Calculated properties

[r²SCAN+rVV10] potassium tin selenide K4SnSe4 [P-43n, no. 218]: magnetization M = 0.00 Bohr magnetons per atom
[r²SCAN+rVV10] terbium mercury selenide Tb6HgSe4 [Cmcm, no. 63] (remark: 4f moments left out): magnetization M = 0.00 Bohr magnetons per atom